First-principles data

Q: What does HSE give for a Si dangling bond (backed by three O) near the interface of nitrided SiO2 on Si(001) (5.9 Å into the amorphous SiO2 from interface 1) (remark: one site in one model; shallow levels aren't counted)?
A: The equilibrium trap charge state with EF at Ev of Si is 1 e and the defect charge state with the Fermi level at the Si conduction band edge is 0.00 e.